First-principles data

compound; symmetry; case; theory; surface energy γ [J/m²]
Hf1 O4 Zr1 (010) surface; Pc, #7; 5.2 Å slab; MACE-MPA-0 (machine-learned potential); 0.85
Ag1 Cu2 Ni1 (110) surface; P4mm, #99; 5.7 Å slab; GGA-PBEsol; 1.69
B4 Fe2 Mo1 (001) surface; Immm, #71; 12.6 Å slab; GGA-PBE; 2.34
CdZnSSe; R3m; (11-20) surface, 6.1 Å film; MACE-MPA-0 (machine-learned potential); 0.26